Simulation summary

DFT (r2SCAN) gives Cs2Ag2F9 (space group I-42m) a mean atomic volume of 19.4 A^3/atom. DFT (PBE) gives AlW₂Ti (space group Fm3̄m, cubic) a mean atomic volume of 15.7 A^3/atom. rev-vdW-DF2 predicts that Hg₃TeI (space group C2/m, monoclinic) has a mean atomic volume of 34.0 A^3/atom. DFT (PBE) predicts that Y₂CaTe₄ (space group R3̄m, rhombohedral) has a mean atomic volume of 35.7 A^3/atom. r2SCAN+D4 gives 3R-niobium disulfide (space group R3m, rhombohedral) a mean atomic volume of 20.0 A^3/atom. r2SCAN+rVV10 predicts that RbLiSe (space group P4/nmm) has a mean atomic volume of 26.0 A^3/atom. r2SCAN+rVV10 gives LuTlSb₂O₈ (space group Imm2, orthorhombic) a mean atomic volume of 12.8 A^3/atom. DFT (r2SCAN) predicts that Ba2FeReO6 (space group Fm-3m) has a mean atomic volume of 13.1 A^3/atom. DFT (r2SCAN) gives TiFeCo4Ge2 (space group R-3m) a mean atomic volume of 11.9 A^3/atom. DFT (r2SCAN) gives Ni₃Zr (space group P6₃/mmc, hexagonal) a mean atomic volume of 12.8 A^3/atom. DFT (r2SCAN) gives AuPdF₅ (space group Cm, monoclinic) a mean atomic volume of 16.0 A^3/atom. DFT (r2SCAN) predicts that HfNbB3 (space group Cmcm) has a mean atomic volume of 10.5 A^3/atom. DFT (r2SCAN) gives RaFe4S7 (space group P1) a mean atomic volume of 22.6 A^3/atom. DFT (r2SCAN) predicts that Pt₂TaLi (space group Cm, monoclinic) has a mean atomic volume of 15.2 A^3/atom. DFT (r2SCAN) predicts that Ca6Sn2Ge (space group P-62m) has a mean atomic volume of 30.8 A^3/atom. DFT (r2SCAN) gives La3Ni4P4O2 (space group I4/mmm) a mean atomic volume of 16.4 A^3/atom. DFT (r2SCAN) predicts that HgNaF₆ (space group I4̄, tetragonal) has a mean atomic volume of 15.5 A^3/atom. hybrid DFT (HSE06) gives Mn₄CsAsSe₃ (space group Amm2, orthorhombic) a mean atomic volume of 32.1 A^3/atom. r2SCAN+rVV10 predicts that PtMgY₂O₆ (space group P2₁/c, monoclinic) (NM calculation) has a mean atomic volume of 11.4 A^3/atom. LAK gives ordered Sr₁.₅Ca₁.₅P₂ (space group R32, rhombohedral) a mean atomic volume of 32.2 A^3/atom. DFT (r2SCAN) gives Al₄MoTi₄ (space group P4/mmm, tetragonal) a mean atomic volume of 15.9 A^3/atom. DFT (r2SCAN) gives Hf2FeCo3Si4 (space group P-4m2) a mean atomic volume of 13.2 A^3/atom. r2SCAN+U+rVV10 gives WVCl₆ (space group P3̄1m, trigonal) a mean atomic volume of 24.6 A^3/atom. r2SCAN+rVV10 gives Bi₃HgMg₂Cs₃ (space group Pmmn, orthorhombic) a mean atomic volume of 37.6 A^3/atom.